DFT results

Compound  Space group  Theory  Result
Bi3TeO7  C2221  r²SCAN  magnetic moment 0.0 μB per atom
SnAs2  Pa-3  r2SCAN+rVV10  mean linear thermal expansion at 300 K in the full quasi-harmonic approximation by r2SCAN 13.0 10⁻⁶/K; share of the positive part of the expansion at 300 K that modes with a negative Grüneisen parameter cancel, by r2SCAN 0.00 %
quadruple perovskite SrCu3Sn4O12  -  r2SCAN, quasi-harmonic to first order  mean linear thermal expansion at 300 K by r2SCAN 6.0 10⁻⁶/K; mean linear thermal expansion from 300 to 1000 K by r2SCAN 7.4 10⁻⁶/K; mean Grüneisen parameter at 300 K by r2SCAN 1.23; thermal pressure coefficient at 300 K by r2SCAN 3.45 MPa/K
NaGdO2  R-3m  HSE  calculated least direct gap 5.64 eV